amorphous Al₂O₃ film on amorphous Si₃N₄, O atom (bonded to 3 Al at 1.74 to 1.81 Å; 4.7 Å into the amorphous Al2O3 from the interface) in a stack; PBEsol ΔSCF on HSE06 geometries (remark: atoms' shifts narrowly missed their lab check; one small model of the interface); O 1s CLS vs. mean BE inside a-Al₂O₃ 0.26 eV; ΔEB(O 1s, initial state) relative to the amorphous Al₂O₃ interior mean 0.17 eV; core-hole screening contribution to the O 1s shift with respect to the average line in the interior of the amorphous Al₂O₃ 0.09 eV
SiO₂/Si₃N₄, O atom (bonded to 3 Si at 1.69 to 1.75 Å; 4.0 Å from the defect's centre; 0.4 Å into the amorphous SiO2 from the interface) at an O vacancy (charge +2; 2.7 Å into the amorphous SiO2 from the interface) in a stack; r2SCAN ΔSCF on HSE06 geometries (remark: atoms' shifts narrowly missed their lab check; one small model of the interface); O 1s core-level shift with respect to the mean binding energy in the interior of a-SiO₂ without the defect 2.88 eV
amorphous In-Zn oxide (In:Zn = 5:1), O atom (neighbours Zn at 1.95 Å (which has 4 O), In at 2.06 Å (5 O), In at 2.13 Å (6 O)), defect-free, quenched sample 2; r2SCAN ΔSCF (remark: not checked against measurements; a learned potential made the glass); XPS chemical shift ΔEb of the O 1s level relative to its mean in the defect-free film -0.64 eV
non-crystalline InGaZnO₄ carrying 6.9 OH per nm² of surface, O atom (in C3H8AlO2; bonded to H and Al) of the adsorbed product of the step O-AlMe(OiPr)* + H2O → O-Al(OH)(OiPr)* + CH4 (earlier: AlMe2(OiPr) monomer binds at O-H and loses Me as CH4), coverage 0.86 × 10¹⁴ cm⁻²; PBEsol ΔSCF on r2SCAN+rVV10 geometries (remark: not checked against measurements; one small patch, and a learned potential made the glass; the surface is metastable, as it has a lower form; the product may have lower forms); O 1s CLS relative to O coordinated to 2 H in an isolated H₂O molecule -3.31 eV
amorphous In-Ga-Zn oxide (In:Ga:Zn = 3:1:1), O atom (neighbours Ga at 1.85 Å (which has 4 O), In at 2.09 Å (6 O), In at 2.10 Å (6 O)), defect-free, quenched sample 1; LAK ΔSCF on r2SCAN geometries (remark: not checked against measurements; a learned potential made the glass); XPS chemical shift ΔEb of the O 1s level relative to its mean in the defect-free film -0.32 eV
a-InGaZnO (In:Ga:Zn = 2:1:3), O atom (of a hydroxyl; neighbours Zn at 2.07 Å (which has 5 O), In at 2.23 Å (6 O), In at 2.30 Å (6 O); H at 0.986 Å; 0.99 Å from the defect) at interstitial H (charge +1; as a hydroxyl; nearest metals In at 2.3 Å, Zn at 2.5 Å, In at 2.6 Å, Zn at 3.0 Å and In at 3.1 Å); HSE06 ΔSCF on r2SCAN geometries (remark: a learned potential made the glass; without the cell's charged background, about 0.2 eV higher per unit of positive charge); XPS chemical shift ΔEb of the O 1s level relative to its mean in the defect-free film 1.02 eV
monoclinic HfO2(010) between TiN(001) electrodes, O atom (bonded to 3 Hf at 2.01 to 2.25 Å; 2.8 Å from the defect's centre; 3.0 Å into the monoclinic HfO2(010) from the electrode's outer plane) at a Ti vacancy (in the electrode's outer plane) in a stack; r2SCAN ΔSCF (remark: atoms' shifts narrowly missed their lab check; one small model of the interface; the stack has a lower, rebuilt form; the shift's zero is unsure by a few tenths of an eV); O 1s core-level binding-energy shift ΔEB from the mean peak position 3 to 5.5 Å from the metal in monoclinic HfO₂(010) with the defect absent -1.09 eV
a-InGaZnO (In:Ga:Zn = 5:1:3), O atom (neighbours Ga at 1.84 Å (which has 4 O), Zn at 1.96 Å (4 O), In at 2.01 Å (5 O); 2.9 Å from the defect) at an O vacancy holding one H (charge +1; as H on metal; the missing O was bonded to 2 In and 2 Zn; nearest metals Zn at 1.7 Å, In at 2.5 Å, In at 2.7 Å, Zn at 2.8 Å and Ga at 3.1 Å); r2SCAN ΔSCF (remark: not checked against measurements; a learned potential made the glass; includes a lasting rearrangement of the glass; without the cell's charged background, about 0.2 eV higher per unit of positive charge); XPS chemical shift ΔEb of the O 1s level relative to its mean in the defect-free film -0.04 eV
glassy Ga₂O₃, O atom (neighbours Ga at 1.94 Å (which has 5 O), Ga at 2.01 Å (5 O), Ga at 2.04 Å (6 O), Ga at 2.04 Å (5 O)), pristine, quenched model 4; LAK ΔSCF on r2SCAN geometries (remark: not checked against measurements; a learned potential made the glass); XPS chemical shift ΔEb of the O 1s level relative to its mean in the defect-free film -0.20 eV
amorphous HfO₂ film on amorphous InGaZnO₄, O atom (bonded to 1 Ga at 1.84 Å and 2 In at 2.12 to 2.17 Å; 5.5 Å from the defect's centre; 3.4 Å into the amorphous InGaZnO4 from the interface) at an O vacancy (charge 0; 6.5 Å into the amorphous InGaZnO4 from the interface) in a stack; HSE06 ΔSCF (remark: atoms' shifts narrowly missed their lab check; one small model of the interface); O 1s core-level shift relative to the same atom in the defect-free structure -0.09 eV
amorphous Si3N4 with 4.3 F and 4.3 NH per nm², O atom (in OH; bonded to H, and to Si of the surface; accepting an H bond from N) of reacted H2O (split into OH (on Si) and H (on N)), coverage 0.86 per nm²; PBEsol ΔSCF on r2SCAN+rVV10 geometries (remark: not checked against measurements; one small patch, and a learned potential made the glass; the surface is metastable, as it has a lower form; other products may be lower); O 1s CLS relative to O coordinated to 2 H in an isolated H₂O molecule -1.30 eV
amorphous In-Ga-Zn oxide (In:Ga:Zn = 1:1:2), O atom (neighbours Zn at 1.96 Å (which has 3 O), Zn at 2.07 Å (5 O), In at 2.11 Å (5 O), Zn at 2.16 Å (5 O), In at 2.63 Å (6 O); 2.66 Å from the defect) at interstitial H (charge -1; as H on metal; nearest metals Zn at 1.7 Å, Zn at 1.7 Å, Zn at 2.7 Å, In at 2.9 Å and Zn at 3.0 Å); HSE06 ΔSCF on r2SCAN geometries (remark: not checked against measurements; a learned potential made the glass; usually not the lowest form at this charge; without the cell's charged background, about 0.2 eV higher per unit of positive charge); XPS chemical shift ΔEb of the O 1s level relative to its mean in the defect-free film -0.22 eV
HfO2/SiO2 on Si(001), O atom (bonded to 2 Si at 1.61 to 1.70 Å with an angle of 160°; 1.7 Å from the defect's centre; at the Si/SiO2 interface at the channel's lower face) at a Si dangling bond (backed by two Si and one O) (charge -1; 0.1 Å into the Si from the Si/SiO2 interface at the channel's lower face) in a stack; HSE06 ΔSCF (remark: atoms' shifts narrowly missed their lab check; one small model of the interface); O 1s core-level shift (CLS) referenced to the mean binding energy within the a-SiO₂ on the channel's upper side in the absence of the defect -2.28 eV
a-InGaZnO (In:Ga:Zn = 2:1:1), O atom (neighbours Zn at 1.99 Å (which has 4 O), Zn at 2.02 Å (5 O), Zn at 2.06 Å (4 O), In at 2.22 Å (6 O)), pristine, quenched model 6; r2SCAN ΔSCF (remark: not checked against measurements; a learned potential made the glass); XPS chemical shift ΔEb of the O 1s level relative to its mean in the defect-free film -0.03 eV
Si₄O₅N₂-on-silicon system with (001) substrate orientation, O atom (bonded to 2 Si at 1.64 Å with an angle of 176°; 1.0 Å from the defect's centre; 1.0 Å into the Si from the interface) at a Si vacancy (charge -2; 0.6 Å into the Si from the interface) in a stack; HSE06 ΔSCF (remark: atoms' shifts narrowly missed their lab check; one small model of the interface; atoms move off their sites); O 1s core-level shift relative to the same atom in the defect-free structure -1.34 eV
distorted cubic TaN(100) without adsorbates, O atom (bonded to Ta of the surface) of reacted N2O (split into N2 (on Ta) and O (on Ta)), coverage 0.65 × 10¹⁴ cm⁻²; RPBE ΔSCF on r2SCAN+rVV10 geometries (remark: not checked against measurements; the thin slab distorts; the surface is metastable, as it has a lower form; the slab is probably too thin, so it may be 0.4 eV off; other products may be lower); ΔEB(O 1s) relative to N-bonded O in N₂O gas with the surface's pre-adsorption work function added -8.47 eV